Simulation summary

orthorhombic Co-Ni-Cu compound CoNi<sub>2</sub>Cu (Pmmm)
functional: r²SCAN
lightness in the CIE L*a*b* color space: 85
a* coordinate in CIELAB color space: 3
b* value: 3
C*<sub>ab</sub>: 4